{"formula": "KSr2Br5", "sg": "#140", "xc": "r2SCAN", "net magnetic moment μ [Bohr magnetons per atom]": 0.0}